DFT results

Formula, Symmetry, Method, Remark, ΔE_mix vs. Fm-3m Sc2CuAl and Fm-3m Sc2AgAl [meV/atom]
Sc4CuAgAl2, P4/mmm, LDA (VWN), doubtful: it includes the strain energy of another functional's geometry, -0.802